{"compound": "Ta₄W (100)", "space_group": "I4/m", "system": "thickness t = 10.9 Å", "method": "GAM", "specific surface energy [J/m^2]": 3.7}
{"compound": "Ba2Cu4Zn5", "space_group": "C2/m", "system": "(001) surface, 12.4 Å film", "method": "PET-OMat-S (machine-learned potential)", "specific surface energy [J/m^2]": 0.6}
{"compound": "Mg₈Pt₂Ni (110)", "space_group": "C2/m", "system": "thickness t = 4.3 Å", "method": "DFT (PBEsol)", "specific surface energy [J/m^2]": 1.0}
{"compound": "MgScGa", "space_group": "Pnma", "system": "(001) surface, 12.5 Å film", "method": "DFT (PBEsol)", "specific surface energy [J/m^2]": 1.3}
{"compound": "BNbO₄ (110)", "space_group": "F-43m", "system": "thickness t = 8.1 Å", "method": "HSE06 hybrid DFT", "specific surface energy [J/m^2]": 2.2}
{"compound": "Mg₂Ag₃In (10-10)", "space_group": "P-3m1", "system": "thickness t = 12.2 Å", "method": "DFT (PBEsol)", "specific surface energy [J/m^2]": 1.0}
{"compound": "Co₅Ga₄Ge (101)", "space_group": "P4/mmm", "system": "thickness t = 11.1 Å", "method": "DFT (PBEsol)", "specific surface energy [J/m^2]": 2.3}
{"compound": "MgCo₃Al₂ (110)", "space_group": "P4/mmm", "system": "thickness t = 8.1 Å", "method": "PET-OMat-S (machine-learned potential)", "specific surface energy [J/m^2]": 1.9}